{"compound": "octafluorocyclobutane adsorbed on bare monoclinic ZrO2(-111)", "system": "coverage 0.75 per nm², intact", "method": "r²SCAN+rVV10", "shortest bond from adsorbate F to surface Zr [Å]": 2.64, "largest change in C-F bond length on adsorption [Å]": 0.022}
{"compound": "F* on clean ZrN(100)", "system": "coverage 0.73 per nm²", "method": "rev-vdW-DF2", "shortest bond from adsorbate F to surface Zr [Å]": 1.98}